According to HSEsol, NiAs-type PtSn [P63/mmc] has a DOS within ~0.4 eV of E_F of 0.315 states/eV per atom. According to HSE06, half-Heusler MgPdSb [F-43m] has a DOS within ~0.4 eV of E_F of 0.343 states/eV per atom. According to PBEsol, a v_Pd (q = 0) center (8-fold site) in Ti₃Pd₄ [R3̄, #148] (supercell size: 28 atoms) has a DOS within ~0.4 eV of E_F of 1.089 states/eV per atom. According to r2SCAN, a S_P center (4-fold site) in Y₂Ir₄CuP₃ [P4̄m2, #115] (substitution level 1/12) (remark: doubtful: the average over energy may be far from the value at the Fermi level itself, and can even change the other way) has a DOS within ~0.4 eV of E_F of 0.346 states/eV per atom. At the LAK level, Ru₆NiAl₇ [R3̄, #148] shows a DOS within ~0.4 eV of E_F of 0.620 states/eV per atom. At the r2SCAN level, a Cu_Co center in Heusler TiCo₂Al (substitution level 1/16) shows a DOS within ~0.4 eV of E_F of 0.355 states/eV per atom, a net spin magnetization integrated over the cell of 10 μB and a largest local magnetic moment (spin contribution) of 1.035 μB. According to r2SCAN, a Be_Cr center in AlB2-type CrB₂ (substitution level 1/8) has a DOS within ~0.4 eV of E_F of 0.348 states/eV per atom, a spin polarization near E_F of 45.15 %, a net spin magnetization integrated over the cell of 12.39 μB and a largest local magnetic moment (spin contribution) of 1.978 μB. At the PBEsol level, a Sn_Sb center in a sheet of Cu₂Sb₂S₅ (substitution level 1/8) shows a DOS within ~0.4 eV of E_F of 0.493 states/eV per atom. According to LDA, Mg₆Pd₅Sn [C2/m, #12] has a DOS within ~0.4 eV of E_F of 0.348 states/eV per atom. According to PBEsol, Zn substituting for Sn in SrCaNi4Sn2 [P-6m2] (25% Zn) has a DOS within ~0.4 eV of E_F of 0.643 states/eV per atom. At the TM level, Mo substituting for In in rock-salt InAs [Fm-3m] (1 in 16) (remark: doubtful) shows a DOS within ~0.4 eV of E_F of 0.454 states/eV per atom. At the PBEsol level, a Ta_Cu (q = 0) center in TaCuGe [Pnma, #62] (supercell size: 24 atoms) shows a DOS within ~0.4 eV of E_F of 0.382 states/eV per atom. According to SG4, a Heᵢ (q = 0) center in LaGe₃ [R3̄m, #166] (supercell size: 48 atoms) has a DOS within ~0.4 eV of E_F of 0.477 states/eV per atom. According to PBEsol, a neutral Sc vacancy in ScZn2 [P6/mmm] (36-atom cell) has a DOS within ~0.4 eV of E_F of 0.668 states/eV per atom. According to r²SCAN+rVV10, a Va_N (q = 0) center in TiV₂N [P4/nmm, #129] (supercell size: 32 atoms) has a DOS within ~0.4 eV of E_F of 0.855 states/eV per atom. At the PBEsol level, Cu7GaAl4 [P-1] shows a DOS within ~0.4 eV of E_F of 0.225 states/eV per atom.